| Formula | System | Method | Remark | Result |
|---|---|---|---|---|
| gas-phase abstraction Ir(EtCp)(chd) + CH3 → Ir(cyclo[CH2CHCHCHCHCH])(EtCp) + CH4 | chd: 1,3-cyclohexadiene | PBE0-D3(BJ)//ωB97X-D3(BJ) | the same calculation in ωB97M-V missed its lab check on transition metals' reaction enthalpies | heat of reaction ΔH at 298 K -65.1 kJ/mol |
| gas-phase reaction AsH3 → AsH + H2 | - | PBE0-D3(BJ) | not checked against measurements | heat of reaction at 298 K (ΔH, negative if exothermic) 170.8 kJ/mol; ΔS of reaction at T = 298 K and p = 1 bar 116 J/(mol K) |
| gas-phase reaction Ti(NMe2)3(NEt2) → TiH(NMe2)3 + EtN=CHMe | - | ωB97M(2)//PBE0-D3(BJ) | not checked against measurements | heat of reaction at 298 K (ΔH, negative if exothermic) 170.0 kJ/mol |
| the gas-phase oxidative addition Ru(tmm)(CO)2 + CH3CH2I → Ru(C2H5)(tmm)I(CO)2 | tmm: trimethylenemethane | PW6B95-D3(BJ)//ωB97X-D3(BJ) | the same calculation in ωB97M-V missed its lab check on transition metals' reaction enthalpies; a species has a lower, rearranged form | heat of reaction ΔH at 298 K -32.8 kJ/mol |
| gas-phase reaction BMe2(tBu) → BHMe2 + Me2C=CH2 | - | CCSD(T)//PBE0-D3(BJ) | not checked against measurements | heat of reaction at 298 K (ΔH, negative if exothermic) 108.6 kJ/mol |
| gas-phase reaction Al(EtCp)I2 → Al(CH3)I2 + cyclo[C(CH2)CHCHCHCH] | - | optB88-vdW//PBE0-D3(BJ) | not checked against measurements | ΔH_rxn at 298 K 130.8 kJ/mol |
| gas-phase reaction Te(SiMe3)2 + H2O → Te(SiMe3)(OH) + SiHMe3 | - | r²SCAN-D4//PBE0-D3(BJ) | not checked against measurements | heat of reaction at 298 K (ΔH, negative if exothermic) 136.5 kJ/mol |
| gas-phase reaction Ru(tmm)(CO)2 + Si(CH3)(OSiH3)3 → Ru(Si(OSiH3)3)(CH3)(tmm)(CO)2 | second reactant: a molecular model of a methyl; surface modeled: a low-k organosilicate; tmm: trimethylenemethane | r²SCAN-D4//ωB97X-D3(BJ) | not checked against measurements; the pair has a much lower bound form, so the molecule may stay on the site instead | heat of reaction ΔH at 298 K -12.4 kJ/mol |
| gas-phase reaction ZnMe(tBu) → ZnHMe + Me2C=CH2 | - | r²SCAN-D4//PBE0-D3(BJ) | not checked against measurements | heat of reaction at 298 K (ΔH, negative if exothermic) 71.0 kJ/mol |
| reaction MoO₂F₂(g) + SiH₄(g) → MoO₂(SiH₃)F(g) + HF(g) | - | r²SCAN-D4//ωB97X-D3(BJ) | not checked against measurements; a species has a lower, rearranged form | heat of reaction ΔH at 298 K 126.7 kJ/mol |
| gas-phase reaction SiCl3N(CH3)2 → SiCl3N(CH2)(CH3) + H | - | PBE0-D3(BJ) | not checked against measurements | ΔH_rxn at 298 K 377.4 kJ/mol; molar reaction entropy at 298 K, 1 bar 133 J/(mol K) |
| gas-phase reaction between ScCl₃ and CH₃ yielding ScCl₂ and CH₃Cl by abstraction | - | ωB97M-V//ωB97X-D3(BJ) | this method missed its lab check on transition metals' reaction enthalpies | heat of reaction ΔH at 298 K 131.6 kJ/mol; reaction Gibbs energy Δ_rG at 100 °C and 1 bar 133.0 kJ/mol; reaction Gibbs energy Δ_rG at 200 °C and 1 bar 133.9 kJ/mol; reaction Gibbs energy Δ_rG at 300 °C and 1 bar 135.0 kJ/mol; reaction Gibbs energy Δ_rG at 400 °C and 1 bar 136.3 kJ/mol |
| the gas-phase insertion SnCl4 + SiF2 → Sn(SiClF2)Cl3 | - | r²SCAN-D4//ωB97X-D3(BJ) | - | heat of reaction ΔH at 298 K -192.8 kJ/mol |
| gas-phase reaction Ru(cymene)(tmm) → Ru(cymene) + tmm | cymene: p-cymene, tmm: trimethylenemethane | optB88-vdW//PBE0-D3(BJ) | not checked against measurements; a species has a lower, rearranged form | ΔH_rxn at 298 K 508.6 kJ/mol |
| oxidative addition reaction Pt(CH₃)₂(CO) + H₂ → PtH₂(CH₃)₂(CO) in the gas phase | - | CCSD(T)//ωB97X-D3(BJ) | the same calculation in ωB97M-V missed its lab check on transition metals' reaction enthalpies; a species has a lower, rearranged form; strong spin-orbit coupling is left out; a species is a high-lying triplet, not what would really form | heat of reaction ΔH at 298 K 187.6 kJ/mol |
| the gas-phase reaction SiF3CH3 → CH3 + SiF3 | - | optB88-vdW//PBE0-D3(BJ) | - | ΔH_rxn at 298 K 400.3 kJ/mol |